DFT results

calcium-doped tetragonal Hf0.5Zr0.5O2 (space group P42/nmc) with Ca on 3.12% of its cation sites and compensating vacancies on 1.56% of its O sites, epitaxial constraint: polar phase (001), biaxial strain -2%, orientation of lowest energy for this phase, 1 SQS, Zr16Hf15CaO63 by r2SCAN+rVV10 → mean Z* of Ca 2.54 e, mean Z* of Hf 5.27 e, mean Z* of Zr 5.39 e, mean Z* of O -2.66 e
monoclinic (P21/c) HfO2 with Ca on 3.12% of the cation sites and compensating vacancies on 1.56% of the O sites, clamped to the polar phase's (001) plane at -2% biaxial strain, in its own lowest orientation, one quasi-random Hf31CaO63 cell by r2SCAN+rVV10 → mean Z* of Ca 2.58 e, mean Z* of Hf 5.12 e, mean Z* of O -2.56 e